Computed values

## H₂FeSO₅ (C2/c), neutral V_O defect (3-fold site), calculated in a cell of 36 atoms
LAK results
net spin moment of the cell: 16 μB
largest spin moment on one atom: 3.690 μB

## alumina (R3̄), neutral V_Al defect (site 1 of 3), calculated in a cell of 40 atoms
SCAN results
net spin moment of the cell: 3 μB
largest spin moment on one atom: 0.323 μB

## hexagonal CsMgCl3 (P63/mmc), neutral Mg vacancy, 30-atom cell
PBE+D3(BJ) results
remark: doubtful: the moment doesn't fit the electron count, so bands are partly filled on this k-mesh
net spin moment of the cell: 1.898 μB
largest spin moment on one atom: 0.177 μB

## cubic double perovskite barium magnesium tungstate, neutral V_Ba defect, calculated in a cell of 30 atoms
DFT-r2SCAN results
remark: doubtful
net spin moment of the cell: 1.998 μB
largest spin moment on one atom: 0.182 μB

## SiGe (P3m1), neutral V_Ge defect, calculated in a cell of 36 atoms
DFT (LDA) results
remark: doubtful
net spin moment of the cell: 0.494 μB
largest spin moment on one atom: 0.083 μB

## GeSi₅N₈ (Pm), S_N defect (site 3 of 8), 1 out of 16
DFT-PBEsol results
net spin moment of the cell: 1 μB
largest spin moment on one atom: 0.047 μB

## TaVO5 (Pmm2), N substituting for O (site 3 of 6), 10% N
TPSS results
net spin moment of the cell: 1 μB
largest spin moment on one atom: 0.606 μB

## MgCdZn₂S₄ (R3m), P_S defect (next to 1 Mg and 3 Zn), 25% P substitution
PBE+D3 results
remark: doubtful
net spin moment of the cell: 0.184 μB
largest spin moment on one atom: 0.079 μB

## Na3CaLuSe4 (P-43m), neutral Na-on-Lu antisite, 36-atom cell
DFT-r2SCAN results
net spin moment of the cell: 2 μB
largest spin moment on one atom: 0.198 μB

## CsCl-type rubidium iodide (Pm3̄m), Se_I defect, 1 out of 16
DFT-PBEsol results
net spin moment of the cell: 1 μB
largest spin moment on one atom: 0.758 μB

## ScNbN₂Br₂, C_N defect (site 2 of 2) in a sheet, 25% C substitution
DFT-r2SCAN results
remark: doubtful: the moment doesn't fit the electron count, so bands are partly filled on this k-mesh
net spin moment of the cell: 0.760 μB
largest spin moment on one atom: 0.257 μB

## wurtzite aluminum arsenide (P6₃mc), neutral V_As defect, calculated in a cell of 36 atoms
B3LYP results
net spin moment of the cell: 1 μB
largest spin moment on one atom: 0.135 μB

## gadolinium oxide (Ia3̄), Cl_O defect, 1 out of 24
DFT-PBEsol results
net spin moment of the cell: 111 μB
largest spin moment on one atom: 6.775 μB

## titanium dioxide-II (Pbcn), neutral V_Ti defect, calculated in a cell of 24 atoms
PBEsol+U results
net spin moment of the cell: 4 μB
largest spin moment on one atom: 0.729 μB

## tetragonal lithium indium oxide, Zn_In defect, 1 out of 8
DFT-r2SCAN results
net spin moment of the cell: 1 μB
largest spin moment on one atom: 0.157 μB

## Al₄SiO₈ (C2/m), neutral Alᵢ defect, calculated in a cell of 26 atoms
PBE+D3(BJ) results
remark: doubtful: the moment doesn't fit the electron count, so bands are partly filled on this k-mesh
net spin moment of the cell: 0.500 μB
largest spin moment on one atom: 0.114 μB

## TiGe₃Si₂N₈ (Pm), C_N defect (site 2 of 8), 1 out of 24
DFT-r2SCAN results
net spin moment of the cell: 1 μB
largest spin moment on one atom: 0.375 μB

## W2SeTe3 (P3m1), Ta substituting for W (next to 3 Se and 3 Te), 25% Ta
DFT-r2SCAN results
remark: doubtful: the moment doesn't fit the electron count, so bands are partly filled on this k-mesh
net spin moment of the cell: 0.741 μB
largest spin moment on one atom: 0.435 μB

## Li₂NbOsO₆ (R3̄), Sb_Nb defect, 1 out of 4
DFT (LDA) results
remark: doubtful
net spin moment of the cell: 0.007 μB
largest spin moment on one atom: 0.001 μB

## ScInN₂ (Pmm2), C_N defect (site 5 of 6), 16.7% C substitution
SCAN results
remark: doubtful: the moment doesn't fit the electron count, so bands are partly filled on this k-mesh
net spin moment of the cell: 0.779 μB
largest spin moment on one atom: 0.290 μB

## niobium pyrophosphate (Pa3̄), substitutional vanadium on the niobium site, 1 out of 4
DFT (LDA) results
net spin moment of the cell: 3.548 μB
largest spin moment on one atom: 1.997 μB

## beta-Si3N4 (P63/m), O substituting for N (site 2 of 2), 4.17% O
DFT-PBE results
remark: doubtful
net spin moment of the cell: 0.497 μB
largest spin moment on one atom: 0.019 μB

## Ge₂SiN₄ (Cc), neutral V_Si defect, calculated in a cell of 28 atoms
DFT-PBE results
net spin moment of the cell: 4 μB
largest spin moment on one atom: 0.257 μB

## Ga₄Al₂N₃P₃ (P3m1), neutral V_N defect (site 1 of 3), calculated in a cell of 36 atoms
DFT (LDA) results
remark: doubtful
net spin moment of the cell: 0.321 μB
largest spin moment on one atom: 0.020 μB